| Formula | Symmetry | Case | Method | Remark | Result |
|---|---|---|---|---|---|
| monoclinic HfO2 | P21/c | Sr on Hf's site next to W on Hf's site, charge -1, spin 1/2, about C1 symmetry, nucleus: O with 1 W at 1.95 Å and 2 Hf at 2.14 to 2.16 Å, 1.95 Å from the atom with the most spin | PBEsol on HSE06 geometries | - | ¹⁷O Fermi contact term 2.91 MHz; ¹⁷O anisotropic HFCC A_aniso (A∥ = A_iso + 2A_aniso) -5.18 MHz; ¹⁷O nuclear quadrupole coupling e²Qq/h -2.59 MHz; spin density integrated over the atom's Voronoi cell 0.041 electrons |
| α-aluminum(III) oxide | - | defect pair of a zinc atom occupying an aluminum lattice site and a missing oxygen atom, charge +2, spin 1/2, about C1 symmetry, nucleus: O with 3 Al at 1.85 to 1.99 Å and 1 Zn at 1.90 Å, 3.87 Å from the atom with the most spin, mean of 2 alike | PBEsol on HSE06 geometries | - | ¹⁷O Fermi contact term -15.1 MHz; ¹⁷O anisotropic HFCC A_aniso (A∥ = A_iso + 2A_aniso) -24.9 MHz; ¹⁷O nuclear quadrupole coupling e²Qq/h -4.70 MHz; spin density integrated over the atom's Voronoi cell 0.152 electrons |
| argutite (germanium(IV) oxide) | - | defect pair of an arsenic atom occupying a germanium lattice site and a silicon atom occupying a germanium lattice site, charge 0, spin 1/2, about C2v symmetry, nucleus: O with 2 Ge at 1.86 to 1.88 Å and 1 As at 1.95 Å, 1.95 Å from the atom with the most spin, mean of 2 alike | PBEsol on HSE06 geometries | this charge is never the stable one | ¹⁷O Fermi contact term -100 MHz; ¹⁷O anisotropic HFCC A_aniso (A∥ = A_iso + 2A_aniso) -8.64 MHz; ¹⁷O nuclear quadrupole coupling e²Qq/h 8.00 MHz; spin density integrated over the atom's Voronoi cell 0.061 electrons |
| baddeleyite (zirconium(IV) oxide) | - | defect pair of a fluorine atom occupying an oxygen lattice site and a titanium atom occupying a zirconium lattice site, charge 0, spin 1/2, on the O site with 3 Zr at a mean 2.09 Å, about C1 symmetry, nucleus: O with 3 Zr at 2.15 to 2.27 Å and 1 Ti at 2.16 Å, 2.16 Å from the atom with the most spin | r2SCAN on HSE06 geometries | in a test radical the isotropic part was over 25% off the all-electron value | ¹⁷O Fermi contact term 1.41 MHz; ¹⁷O anisotropic HFCC A_aniso (A∥ = A_iso + 2A_aniso) -1.66 MHz |
| rutile titanium(IV) oxide | - | technetium atom occupying a titanium lattice site, charge +1, spin 1, about C2 symmetry, nucleus: O with 2 Ti at 1.95 to 1.96 Å and 1 Tc at 1.99 Å, 1.99 Å from the atom with the most spin, mean of 2 alike | DFT-HSE06 | - | ¹⁷O Fermi contact term -1.37 MHz; ¹⁷O anisotropic HFCC A_aniso (A∥ = A_iso + 2A_aniso) 3.79 MHz; spin density integrated over the atom's Voronoi cell 0.089 electrons; s-projected spin magnetization within the atom's PAW sphere 0.001 electrons; spin-up minus spin-down p occupation in the atom's PAW sphere 0.053 electrons |
| zircon-type hafnium(IV) silicate | - | copper atom occupying a hafnium lattice site, charge +1, spin 2, about C1 symmetry, nucleus: O with 1 Si at 1.71 Å and 1 Hf at 2.39 Å, 2.45 Å from the atom with the most spin | DFT-HSE06 | a lower, rearranged state exists | ¹⁷O Fermi contact term -13.5 MHz; ¹⁷O anisotropic HFCC A_aniso (A∥ = A_iso + 2A_aniso) -32.0 MHz; ¹⁷O nuclear quadrupole coupling e²Qq/h -14.0 MHz; η 0.38; spin density integrated over the atom's Voronoi cell 0.871 electrons; s-projected spin magnetization within the atom's PAW sphere 0.013 electrons |
| ordered Hf0.5Zr0.5O2 | Pc | defect pair of a scandium atom occupying a hafnium lattice site and a tantalum atom occupying a hafnium lattice site, polar orthorhombic phase, Hf and Zr in alternate (001) planes, charge -1, spin 1/2, about C1 symmetry, nucleus: O with 1 Ta at 2.05 Å, 2 Zr at 2.10 to 2.20 Å and 1 Sc at 2.39 Å, 2.05 Å from the atom with the most spin | PBEsol on HSE06 geometries | - | ¹⁷O Fermi contact term 2.25 MHz; ¹⁷O anisotropic HFCC A_aniso (A∥ = A_iso + 2A_aniso) -1.99 MHz; ¹⁷O nuclear quadrupole coupling e²Qq/h -1.28 MHz; spin density integrated over the atom's Voronoi cell 0.021 electrons |
| beta-gallium sesquioxide | C2/m | defect pair of a beryllium atom occupying a gallium lattice site and a missing oxygen atom, charge 0, spin 1/2, on the Ga site with 4 O at a mean 1.84 Å and the O site with 3 Ga at a mean 1.91 Å, about Cs symmetry, nucleus: O with 3 Ga at 1.83 to 1.93 Å, 1.93 Å from the atom with the most spin, mean of 2 alike | r2SCAN on HSE06 geometries | this charge is never the stable one; in a test radical the isotropic part was over 25% off the all-electron value | ¹⁷O Fermi contact term -56.7 MHz; ¹⁷O anisotropic HFCC A_aniso (A∥ = A_iso + 2A_aniso) -3.37 MHz |
| cubic Y2O3 | Ia-3 | Co on Y's site, charge +2, spin 3, on the Y site with 6 O at a mean 2.28 Å, about C1 symmetry, nucleus: O with 1 Co at 1.84 Å and 3 Y at 2.45 to 2.64 Å, 1.84 Å from the atom with the most spin | r2SCAN on HSE06 geometries | a lower, rearranged state exists; in a test radical the isotropic part was over 25% off the all-electron value | ¹⁷O Fermi contact term -17.8 MHz; ¹⁷O anisotropic HFCC A_aniso (A∥ = A_iso + 2A_aniso) 2.27 MHz |
| magnesium monoxide (MgO) | - | defect pair of a nitrogen atom occupying an oxygen lattice site and a titanium atom occupying a magnesium lattice site, charge 0, spin 1/2, about C4v symmetry, nucleus: O with 6 Mg at 2.09 to 2.10 Å, 4.71 Å from the atom with the most spin, mean of 8 alike | PBEsol on HSE06 geometries | - | ¹⁷O Fermi contact term -0.88 MHz; ¹⁷O anisotropic HFCC A_aniso (A∥ = A_iso + 2A_aniso) -0.18 MHz; ¹⁷O nuclear quadrupole coupling e²Qq/h 0.05 MHz; spin density integrated over the atom's Voronoi cell 0.001 electrons |
| hexagonal lanthanum sesquioxide | - | cobalt atom occupying a lanthanum lattice site, charge -1, spin 3/2, about C3v symmetry, nucleus: O with 1 Co at 2.08 Å and 4 La at 2.33 to 3.24 Å, 2.08 Å from the atom with the most spin | PBEsol on HSE06 geometries | - | ¹⁷O Fermi contact term -11.1 MHz; ¹⁷O anisotropic HFCC A_aniso (A∥ = A_iso + 2A_aniso) -3.76 MHz; ¹⁷O nuclear quadrupole coupling e²Qq/h -3.27 MHz; spin density integrated over the atom's Voronoi cell 0.075 electrons |
| alpha-quartz silicon(IV) oxide | P3221 | defect pair of a magnesium atom occupying a silicon lattice site and a sulfur atom occupying an oxygen lattice site, charge -1, spin 1/2, about C1 symmetry, nucleus: O with 2 Si at 1.61 Å, 3.08 Å from the atom with the most spin | r2SCAN on HSE06 geometries | in a test radical the isotropic part was over 25% off the all-electron value | ¹⁷O Fermi contact term -2.82 MHz; ¹⁷O anisotropic HFCC A_aniso (A∥ = A_iso + 2A_aniso) -2.00 MHz |